Simulation summary

[r²SCAN] Mg2SeTe (I-42d), +1.5% biaxial strain in the (100) plane, other dimensions held: mean distance to the nearest neighbour = 2.664 Å, shortest distance from Se to its first shell of neighbours = 2.614 Å, longest distance from Se to its first shell of neighbours = 2.616 Å
[r²SCAN] LiCa2PSe (P4/mmm, tetragonal), (001) biaxial strain, ε∥ = -4.5%, ε⊥ = 0: mean distance to the nearest neighbour = 2.611 Å, shortest distance from Ca to its first shell of neighbours = 2.585 Å, longest distance from Ca to its first shell of neighbours = 2.585 Å
[HSE] RbAuC2 (P4/mmm, tetragonal), at the lattice parameters of KAuC2: mean distance to the nearest neighbour = 1.894 Å, mean distance from the Rb site to its 8 nearest neighbours = 3.121 Å
[r²SCAN] ordered La3As1.5P0.5 (Cm, monoclinic), [100] axis strained by +1.5%, remaining dimensions unchanged: mean distance to the nearest neighbour = 2.981 Å, shortest distance from P to its first shell of neighbours = 2.929 Å, longest distance from P to its first shell of neighbours = 3.059 Å